First-principles data

HSE06 on r²SCAN geometries predicts that a Ga atom (neighbours O at 1.83, 1.84, 1.88 and 1.89 Å; nearest metal Zn at 2.89 Å; 4.05 Å from the defect) at an O vacancy holding one H (charge 0; as H on metal; the missing O was bonded to 1 In and 2 Ga; nearest metals Ga at 1.7 Å, In at 2.2 Å, Ga at 2.8 Å, Ga at 2.8 Å and Ga at 3.3 Å) in amorphous mixed oxide of indium, gallium and zinc in the atomic proportions 1:3:2 (remark: a learned potential made the glass; this form is never the stable one in HSE06) has a local s spin magnetization inside the PAW sphere of 0.004 electrons, a p-electron spin moment of the atom within its PAW sphere of 0.004 electrons and a nd↑ − nd↓ in the atom's PAW sphere of 0.001 electrons. r2SCAN predicts that Bi on Al's site in ScAl (Pm-3m) (remark: not checked against measurements) has a heat of solution of bismuth (references: bulk Bi and bulk Al) of 1.13 eV. LAK ΔSCF on r²SCAN geometries gives an O atom (neighbours Ga at 1.84 Å (which has 4 O), Ga at 1.89 Å (4 O), Zn at 2.01 Å (5 O); 2.53 Å from the defect) at an O vacancy with one H 3.9 Å away (charge -1; as H on metal; the missing O was bonded to 2 In and 1 Ga; the metals nearest to the vacant site are In at 1.6 Å, In at 2.0 Å, In at 2.9 Å, In at 3.5 Å and Ga at 3.5 Å) in underdense amorphous InGaZnO4 of density 5.24 g/cm³ (remark: not checked against measurements; a learned potential made the glass; metals trap two of the electrons, and in HSE06 such forms are almost never as stable as charge +1; without the cell's charged background, about 0.2 eV higher per unit of positive charge) an O 1s XPS binding energy shift vs. the mean over O atoms in the defect-free film of 0.21 eV. DD-r²SCAN + one-dimensional multiphonon theory with HSE06 coupling predicts that Zn on Zr's site in monoclinic ZrO2 (P21/c) (net spin 1 μB at charge -1 and 0 μB at charge -2) (remark: one charge is never the lowest (negative U); the carrier changes its orbital on the way; the host also self-traps holes; from an extrapolated curve; other routes probably dominate; such values missed their lab check badly, and real capture can be far faster) has a direct non-radiative multiphonon capture cross-section for holes at 300 K, defect initially in charge state -2 of 8e-15 cm². rev-vdW-DF2 predicts that atomic Br adsorbed on Si-terminated Mo3Si(110) precovered with 20.7 Si per nm² (1.35 nm² cell) (remark: the surface itself rearranges; the layer rearranges into a lower form than its reference; an adsorbed state may be short-lived; the layer is metastable) has a nearest surface Si distance from adsorbate Br of 2.30 Å. PBE0-D3(BJ)/SMD//B3LYP-D4 predicts that the aqueous cleavage of the Si-O bond of Si(CH2OH)(OH)2-OSiH3 (a cluster model of a low-k film or a silane's monolayer) by acid hydrolysis with H3O⁺ (3 further explicit waters, etchant at 1 mol/L, associative path) (remark: this method missed its lab check; the change with temperature is unreliable; probably too high, as the hydronium must stay beside the bond) has a log10 of the Eyring rate constant per bond (s⁻¹) at 80 °C and 1 M etchant of -0.8 and a log10 of the Eyring rate constant per bond (s⁻¹) at 160 °C and 1 M etchant of -0.2. r²SCAN+rVV10 predicts that a Pbcn HfO2 (101) slab in vacuum (8 cation layers) (indexed on a 4.9 × 5.7 × 5.2 Å cell, bare) (remark: not checked against measurements; it may have no barrier to the lower form; only metastable) has a surface formation energy (mean of both faces) of 1.9 J/m^2, a relative energy ΔE referenced to monoclinic P21/c bulk of 735.5 meV per cation, an energy relative to the most stable structure found for this film of 42 meV per cation and an absolute difference in E_vac between the top and bottom surfaces of 0.00 eV. r2SCAN gives an added Sc atom in Al2Sc (Fd-3m) (having taken the site of one Al, which it pushed off) a relaxation volume in a 192-site supercell of 35.6 Å3 and a nearest defect atom–Al distance of 2.76 Å. r²SCAN+rVV10 gives P21/c-phase HfO2 with 12.5% of cation sites Y, 6.25% of cation sites Ge and 3.12% of O sites vacant to compensate charge (stress-free, one quasi-random Hf26Y4Ge2O62 cell) a mean Born dynamical charge of Y of 3.94 e, a mean Born dynamical charge of Hf of 5.05 e, a mean Born dynamical charge of Ge of 4.16 e and a mean Born dynamical charge of O of -2.51 e. PBEsol gives the band of the in-plane vibration of H bonded to three Mo (mixed with the up-and-down vibration of H bonded to three Mo; the higher in wavenumber of 2 such; one mode per cell) at the reacting site after the step NMe2* → MeN=CH2* + H* (earlier: NMe2 is adsorbed alone) on clean Mo(110) surface (1.1 nm² cell) (remark: not checked against measurements; the product may have lower forms) an infrared intensity I⊥ (per cell, field perpendicular to the surface plane) of 0.3 km/mol. HSE06 gives Cr substituting for Cd (Cr_{Cd}) in ordered Mg0.75Cd0.25Te (P-43m) (an ordered alloy) (remark: spin-orbit coupling matters here, and is left out; less sure for a partly filled d or f shell; the host's gap may be too narrow; this method missed its lab check) a (1+/0) thermodynamic transition level above the valence band edge of 0.28 eV, a (1+/0) thermodynamic transition level below the conduction band edge of 2.47 eV, a (0/1-) thermodynamic transition level above the valence band edge of 1.88 eV and a (0/1-) thermodynamic transition level below the conduction band edge of 0.88 eV. HSE06 gives Hf0.5Zr0.5O2:(La,P) in the polar Pca2₁ phase, on 3.12% and 3.12% of cation sites respectively (stress-free, one quasi-random Hf15Zr15LaPO64 cell, single domain, axis 1 the long one and 3 along the polarization as counted from fluorite) (remark: not checked against measurements) a C44 of 86 GPa, a C55 of 69 GPa and a C66 of 108 GPa. binary-encounter-Bethe (BEB) theory on G0W0 levels//ωB97X-D3(BJ) predicts that gaseous Ga(PH3) (name: (phosphine)gallium) (remark: this method missed its lab check) has a maximum total electron-impact ionization cross section of 9.96 Å². ωB97M-V/SMD//B3LYP-D4 predicts that the aqueous cleavage of the Ge-Ge bond of GeH-Ge at a corner of a ten-atom cage cut from germanium and capped with H, as on a (111) face (a cluster model of germanium) by F⁻ (3 further explicit waters, etchant at 1 mol/L, direct path with no adduct) (remark: this method missed its lab check; no saddle was found, so a constrained structure stands in for it) has an electronic energy of the first transition state relative to the separated reactants (Ge-F forms and Ge-Ge breaks) of 79.2 kJ/mol. r²SCAN+rVV10 gives the band of the C-C stretch of CH3 bonded to C (the 3rd highest in wavenumber of 3 such; 2 modes per cell) at the reacting site after the step Si-H* + Mo(NtBu)2(NMe2)2 → Si-Mo(NtBu)2(NMe2)* + HNMe2 on Si(100)-(2×1):H with one H bonded to each Si of every dimer (1.2 nm² cell) (remark: not checked against measurements; the product may have lower forms) an infrared intensity I⊥ (per cell, field perpendicular to the surface plane) of 0.1 km/mol. PBEsol on r²SCAN geometries gives Pd migration by the interstitial mechanism in Hf (P63/mmc) (remark: not checked against measurements) a highest saddle-point energy along the Pd diffusion path relative to bulk Pd of 1.80 eV.